With HSE, we obtain for a defect pair of a substitutional nitrogen impurity at the oxygen site and a substitutional nitrogen impurity at the oxygen site in zinc oxide (charge -1, spin 1/2, about Cs symmetry, nucleus: O with 4 Zn at 1.97 to 2.00 Å, 3.25 Å from the atom with the most spin, mean of 2 alike) an isotropic ¹⁷O HFCC of -3.64 MHz, a ¹⁷O anisotropic HFCC A_aniso (A∥ = A_iso + 2A_aniso) of -2.61 MHz, a ¹⁷O nuclear quadrupole coupling e²Qq/h of 0.18 MHz, a η of 0.74, a spin-up minus spin-down electron count in the atom's Voronoi cell of 0.014 electrons and a N_s↑ − N_s↓ in the atom's PAW sphere of 0.001 electrons.
Calculations on a substitutional phosphorus impurity at the oxygen site in low quartz (silica) (charge 0, spin 1/2, about C1 symmetry, nucleus: O with 2 Si at 1.61 to 1.62 Å, 3.01 Å from the atom with the most spin) with PBEsol on HSE06 geometries yield an isotropic ¹⁷O HFCC of -6.97 MHz, a ¹⁷O anisotropic HFCC A_aniso (A∥ = A_iso + 2A_aniso) of -3.71 MHz, a ¹⁷O nuclear quadrupole coupling e²Qq/h of -4.70 MHz and a spin-up minus spin-down electron count in the atom's Voronoi cell of 0.026 electrons.
With DD-PBE0 on HSE06 geometries, we obtain for Ge on Al's site next to a vacancy of O in alpha-Al2O3 (R-3c) (charge 0, spin 1/2, about C1 symmetry, nucleus: O with 3 Al at 1.81 to 1.92 Å, 2.31 Å from the atom with the most spin) an isotropic ¹⁷O HFCC of -34.9 MHz, a ¹⁷O anisotropic HFCC A_aniso (A∥ = A_iso + 2A_aniso) of -6.54 MHz, a ¹⁷O nuclear quadrupole coupling e²Qq/h of 2.74 MHz and a spin-up minus spin-down electron count in the atom's Voronoi cell of 0.041 electrons.
Calculations on a hafnium vacancy in monoclinic hafnium oxide (P21/c) (charge +1, spin 1/2, about C1 symmetry, nucleus: O with 3 Hf at 2.08 to 2.19 Å and 1 O at 2.19 Å, 2.19 Å from the atom with the most spin) with DD-PBE0 on HSE06 geometries (remark: a lower, rearranged state exists; the state is in doubt) yield an isotropic ¹⁷O HFCC of -54.2 MHz, a ¹⁷O anisotropic HFCC A_aniso (A∥ = A_iso + 2A_aniso) of -49.3 MHz, a ¹⁷O nuclear quadrupole coupling e²Qq/h of -5.39 MHz and a spin-up minus spin-down electron count in the atom's Voronoi cell of 0.303 electrons.
With DD-PBE0 on HSE06 geometries, we obtain for a substitutional copper impurity at the hafnium site in ordered Hf0.5Zr0.5O2 (Pc) (polar orthorhombic phase, Hf and Zr in alternate (001) planes, charge +1, spin 2, about C1 symmetry, nucleus: O with 1 Cu at 2.04 Å, 1 Zr at 2.38 Å and 1 Hf at 2.39 Å, 2.04 Å from the atom with the most spin, mean of 2 alike) (remark: this charge is never the stable one; a lower, rearranged state exists) an isotropic ¹⁷O HFCC of -21.6 MHz, a ¹⁷O anisotropic HFCC A_aniso (A∥ = A_iso + 2A_aniso) of -29.3 MHz, a ¹⁷O nuclear quadrupole coupling e²Qq/h of -13.1 MHz and a spin-up minus spin-down electron count in the atom's Voronoi cell of 0.956 electrons.
With HSE, we obtain for Al on Ti's site in tetragonal SrTiO3 (I4/mcm) (charge +1, spin 1, about C1 symmetry, nucleus: O with 1 Al at 1.94 Å, 1 Ti at 2.15 Å and 3 Sr at 2.75 to 2.82 Å, with the most spin, mean of 2 alike) (remark: some of the distortion may be the host's own) an isotropic ¹⁷O HFCC of -19.5 MHz, a ¹⁷O anisotropic HFCC A_aniso (A∥ = A_iso + 2A_aniso) of -54.5 MHz, a ¹⁷O nuclear quadrupole coupling e²Qq/h of -13.0 MHz, a η of 0.29, a spin-up minus spin-down electron count in the atom's Voronoi cell of 0.722 electrons and a N_s↑ − N_s↓ in the atom's PAW sphere of 0.010 electrons.
With r2SCAN on HSE06 geometries, we obtain for interstitial O in β-Ga2O3 (C2/m) (charge -1, spin 1/2, about Ci symmetry, nucleus: O with 3 Ga at 1.81 to 1.95 Å, 4.59 Å from the atom with the most spin, mean of 2 alike) (remark: this charge is never the stable one; in a test radical the isotropic part was over 25% off the all-electron value) an isotropic ¹⁷O HFCC of -9.39 MHz and a ¹⁷O anisotropic HFCC A_aniso (A∥ = A_iso + 2A_aniso) of -2.12 MHz.
With PBEsol on HSE06 geometries, we obtain for a substitutional nitrogen impurity at the oxygen site in IGZO (P2/m) (Ga and Zn ordered in rows, charge 0, spin 1/2, on the O site with 2 Ga and 2 Zn at a mean 2.03 Å, about Cs symmetry, nucleus: O with 1 Zn at 2.00 Å and 3 In at 2.15 to 2.16 Å, 2.93 Å from the atom with the most spin) an isotropic ¹⁷O HFCC of -7.89 MHz, a ¹⁷O anisotropic HFCC A_aniso (A∥ = A_iso + 2A_aniso) of -5.74 MHz, a ¹⁷O nuclear quadrupole coupling e²Qq/h of 0.21 MHz and a spin-up minus spin-down electron count in the atom's Voronoi cell of 0.034 electrons.